Computed values

amorphous mixed oxide of indium, gallium and zinc in the atomic proportions 2:1:2, O atom (of a hydroxyl; neighbours Zn at 1.96 Å (which has 3 O), Ga at 1.96 Å (5 O), Zn at 2.24 Å (5 O); H at 1.004 Å; 1.0 Å from the defect) at interstitial H (charge -1; as a hydroxyl; nearest metals Ga at 2.4 Å, Zn at 2.4 Å, Zn at 2.6 Å, Zn at 2.7 Å and Zn at 2.9 Å) by LAK on r2SCAN geometries (remark: such values missed their lab check; a learned potential made the glass; metals trap two of the electrons, and in HSE06 such forms are almost never as stable as charge +1; includes a lasting rearrangement of the glass; the sign means little, as η is near 1) => C_Q (e²qQ/h) of ¹⁷O -4.74 MHz, quadrupolar asymmetry 0.87
Au in Fm-3m, off-center O on Au's site by GGA-PBEsol (remark: not checked against measurements) => formation energy above that of the most favorable O site 0.03 eV
*ScCl3 + *AlI2 → *AlClI2 + *ScCl2 on the mixed Al/Sc-terminated Al3Sc(111) surface by r2SCAN+rVV10//rev-vdW-DF2 (remark: this method puts whole depositions too far uphill) => ΔE_rxn (species adsorbed separately) 0.66 eV
β-Si3N4(0001) terminated with 6.0 NH2/nm² and 6.0 NH/nm², etch step (*N)2(*NH)SiF + SF4(g) → (*N)2SiF2 + *NH(SF3) (SF4 breaking the Si-N back bond (to *NH)), 1.50 nm^2 surface supercell by r2SCAN+rVV10 (remark: not checked against measurements) => energy change from the separated reactants to the product 3.10 eV